WPt3 intermetallic (space group No. 47); r2SCAN; lowest optical phonon at the zone centre (negative if imaginary) 84.89 cm⁻¹
barium copper selenide BaCu2Se2 (space group No. 164); GAM; lowest optical phonon at the zone centre (negative if imaginary) -29.93 cm⁻¹
Sr2GeSe3 (space group No. 164); PET-OMat-S (machine-learned potential); lowest optical phonon at the zone centre (negative if imaginary) -33.65 cm⁻¹
CuF3 (copper trifluoride) (space group No. 182); PBEsol+D3(BJ); lowest optical phonon at the zone centre (negative if imaginary) 162.9 cm⁻¹
cadmium tin fluoride CdSnF6 (space group No. 225); PBEsol; lowest optical phonon at the zone centre (negative if imaginary) -50.80 cm⁻¹; mean electronic relative permittivity 2.113; long-wavelength refractive index (mean over directions) 1.454; birefringence (extraordinary less ordinary index) 0.000
aluminum gallium telluride AlGa3Te6 (space group No. 1); PET-OMAD-S (machine-learned potential); lowest optical phonon at the zone centre (negative if imaginary) 36.70 cm⁻¹
HfAu4Ga intermetallic (space group No. 65); PET-MAD-S 1.6 (machine-learned potential); lowest optical phonon at the zone centre (negative if imaginary) 32.41 cm⁻¹
Mg5SSe4 (space group No. 139), (001)-plane biaxial strain: -1.5%; PBEsol; lowest optical phonon at the zone centre (negative if imaginary) 64.37 cm⁻¹; mean electronic relative permittivity 6.382; long-wavelength refractive index (mean over directions) 2.526; birefringence (extraordinary less ordinary index) 0.007
TiCu2Al (space group Fm-3m), -1.5% uniaxial strain along [110]; PBEsol; lowest optical phonon at the zone centre (negative if imaginary) 141.2 cm⁻¹
yttrium scandium indium nitride YScIn2N4 (space group No. 12), under biaxial strain of +2.4% in the (001) plane, other dimensions fixed; r2SCAN; lowest optical phonon at the zone centre (negative if imaginary) 88.98 cm⁻¹; mean electronic relative permittivity 8.368; long-wavelength refractive index (mean over directions) 2.893
ZnS (zinc monosulfide) (space group No. 160); PBEsol; lowest optical phonon at the zone centre (negative if imaginary) 56.01 cm⁻¹
magnesium niobium oxide Mg4Nb2O9 (space group No. 176); PBEsol; lowest optical phonon at the zone centre (negative if imaginary) -135.3 cm⁻¹; mean electronic relative permittivity 3.924; long-wavelength refractive index (mean over directions) 1.981; birefringence (extraordinary less ordinary index) -0.148
Ca2Mg2Au4AlGa (space group No. 21), (010)-plane biaxial strain: -4.5%; PET-OMat-S (machine-learned potential); lowest optical phonon at the zone centre (negative if imaginary) 24.06 cm⁻¹
silver bismuth gallium selenide Ag2BiGaSe4 (space group No. 82); PBE0; lowest optical phonon at the zone centre (negative if imaginary) 22.82 cm⁻¹
D022-Mn3Ga, uniaxially strained by -1% along [001]; r2SCAN; lowest optical phonon at the zone centre (negative if imaginary) 184.3 cm⁻¹
Ba2HfOS3 (space group Immm); r2SCAN; lowest optical phonon at the zone centre (negative if imaginary) 14.63 cm⁻¹
In3AlP3Bi (space group No. 8); PET-OMat-S+D3(BJ) (machine-learned potential); lowest optical phonon at the zone centre (negative if imaginary) 24.58 cm⁻¹
beryllium cadmium zinc selenide Be3Cd2Zn2Se7 (space group No. 160); r2SCAN; lowest optical phonon at the zone centre (negative if imaginary) 26.18 cm⁻¹; mean lattice thermal conductivity at 300 K 6.929 W/(m K); lattice thermal conductivity across the c axis at 300 K 8.049 W/(m K); lattice thermal conductivity along the c axis at 300 K 4.689 W/(m K); mean lattice thermal conductivity at 300 K with a single isotope of each element 7.266 W/(m K)
C3GeSi6 (space group R3m); r2SCAN; lowest optical phonon at the zone centre (negative if imaginary) 95.00 cm⁻¹
Au4BC (space group No. 123); PBEsol; lowest optical phonon at the zone centre (negative if imaginary) -198.8 cm⁻¹
B-type gadolinium sesquioxide; PBEsol; lowest optical phonon at the zone centre (negative if imaginary) 66.80 cm⁻¹
Zn2GaAl (space group C2/m), at 4 GPa; HISS; lowest optical phonon at the zone centre (negative if imaginary) 81.40 cm⁻¹
CaBeSi2As4 (space group No. 82); PET-MAD-S 1.6 (machine-learned potential); lowest optical phonon at the zone centre (negative if imaginary) 67.72 cm⁻¹
Ta2PtPd intermetallic (space group No. 65), (001)-plane biaxial strain: +1%; PET-OMat-S (machine-learned potential); lowest optical phonon at the zone centre (negative if imaginary) 61.84 cm⁻¹